Calculated properties

crystal, symmetry, case, functional, remark, axial ⁶³Cu hyperfine coupling b (A∥ = a + 2b) [MHz]
silicon-I, -, "substitutional copper atom, charge +1, spin 1, about C3v symmetry, nucleus: Cu with 4 Si at 2.35 to 2.42 Å, part of the defect and with the most spin", HSE06, "transition-metal guests' couplings missed their lab check; the ground state is unsure; the orbital term is left out, and may be large", -31.4
α-quartz silica, -, "pair made of substitutional aluminum on the silicon site and the copper interstitial, charge +1, spin 1/2, about C1 symmetry, nucleus: Cu with 3 O at 1.86 to 1.99 Å, part of the defect and with the most spin", HSE06, "transition-metal guests' couplings missed their lab check; the orbital term is left out, and may be large", -266
m-hafnium oxide, -, "substitutional copper on the hafnium site, charge -1, spin 1, about C1 symmetry, nucleus: Cu with 6 O at 1.92 to 2.31 Å, part of the defect and with the most spin", DD-PBE0 on HSE06 geometries, "transition-metal guests' couplings missed their lab check; the ground state is unsure; the orbital term is left out, and may be large", -17.7
4H-silicon carbide, -, "substitutional copper on the silicon site, 4H polytype, charge 0, spin 3/2, on the hexagonal site of Si, about C3v symmetry, nucleus: Cu with 4 C at 2.01 to 2.02 Å, part of the defect and with the most spin", DD-PBE0 on HSE06 geometries, "transition-metal guests' couplings missed their lab check; the orbital term is left out, and may be large", 0.07
ordered Hf0.5Zr0.5O2, "Pc, no. 7", "substitutional copper on the hafnium site, polar orthorhombic phase, Hf and Zr in alternate (001) planes, charge +1, spin 2, about C1 symmetry, nucleus: Cu with 6 O at 1.94 to 2.22 Å, part of the defect and with the most spin", HSE06, "transition-metal guests' couplings missed their lab check; this charge is never the stable one; a lower, rearranged state exists; the orbital term is left out, and may be large", 9.76
zinc-blende Si0.5Ge0.5, "F-43m, no. 216", "substitutional copper on the silicon site, an ordered alloy, charge -2, spin 1/2, about Cs symmetry, nucleus: Cu with 4 Ge at 2.32 to 2.36 Å, part of the defect, 2.36 Å from the atom with the most spin", PBEsol on HSE06 geometries, "transition-metal guests' couplings missed their lab check; the orbital term is left out, and may be large", 39.1
B4 zinc oxide, -, "substitutional copper on the zinc site, charge +1, spin 1, about C1 symmetry, nucleus: Cu with 4 O at 1.88 to 1.91 Å, part of the defect and with the most spin", HSE06, "transition-metal guests' couplings missed their lab check; the orbital term is left out, and may be large", -41.2
antiferrodistortive strontium titanate, -, "substitutional copper on the titanium site, charge -1, spin 1, about C1 symmetry, nucleus: Cu with 6 O at 1.97 to 2.00 Å, part of the defect and with the most spin", r²SCAN on HSE06 geometries, "transition-metal guests' couplings missed their lab check; some of the distortion may be the host's own; the orbital term is left out, and may be large", -0.99